DFT results

The (010) surface of LiLa2OsO6 (P21/c) (ending in O over O, from the bulk band edges) was studied in r2SCAN meta-GGA, where its ionization energy equals 5.0 eV.
Tb at the Ag position in AgMgGaSe3 (Cm) was studied in HSE06 hybrid DFT (remark: further charges may be stable; 4f levels left out), where its trap level Et − Ev (2+/0) equals 1.16 eV and its trap depth Ec − Et (2+/0) equals 0.14 eV.
Within r2SCAN meta-GGA, a neutral Ir vacancy in BiIrS (P213) (Ir-rich) is found to have a formation energy of 2.2 eV.
Within r2SCAN meta-GGA, the (103) SnHgCuAgS4 surface (I-4, No. 82) (a half-occupied layer of Ag termination above S) is found to have an electron work function of 5.4 eV.
Within HSE06 hybrid DFT, La_i diffusion in zinc-blende ZnSe (F-43m, No. 216) (+3 charge state) is found to have a 3D migration barrier of 0.55 eV.
Within r2SCAN meta-GGA, the (11-20) surface of SrSnSi3O9 (P-6c2) (ending in SiO2 over O) is found to have a surface energy σ of 1.5 J/m².
The (110) surface of KCdGeAs2 (P-1) (ending in Cd over As, from the bulk band edges) was studied in r²SCAN+rVV10, where its ionization energy equals 3.9 eV.
A native nitrogen interstitial (N_i) in Sm2O2CN2 (P-3m1, No. 164) was studied in r²SCAN with HSE06 band edges (remark: further charges may be stable), where its number of unpaired spins in charge state +3 equals 0.00, its number of unpaired spins in charge state +2 equals 1, its number of unpaired spins in charge state +1 equals 0.00, its number of unpaired spins in charge state 0 equals 1, its number of unpaired spins in charge state -1 equals 0.00 and its number of unpaired spins in charge state -2 equals 1.
Within r2SCAN meta-GGA, the (10-11) Al5Ba5Si surface (P-6m2, No. 187) (a half-occupied layer of Ba termination above Al (out of BaAl) and Al) is found to have an electron work function of 2.1 eV.
Within PBE0, Al on La's site next to a vacancy of La in hexagonal La2O3 (P-3m1) (remark: the host may rearrange around Al_La–v_La(0); the host may rearrange around Al_La–v_La(-1); Al_La–v_La can rearrange into a lower defect) is found to have an acceptor ionization energy (0/-) of 1.53 eV.
A complex of an aluminum dopant on a hafnium site and an oxygen vacancy defect (AlHf–VO) in hafnia (Pca21, No. 29) was studied in r2SCAN meta-GGA, where its metastable trap level Et − Ev (-/2-) equals 5.02 eV and its metastable trap level Et − Ev (2-/3-) equals 4.80 eV.
Within RPA+ on HSE06's orbitals, Cl_i diffusion in zircon-type ZrSiO4 (-1 charge state) (remark: In r2SCAN a form with the displaced host atom further from the guest, or the host further rearranged, lies up to 0.5 eV below the lowest compact form; this method missed its lab check) is found to have an energy barrier to migration along [0 0 1] of 0.06 eV.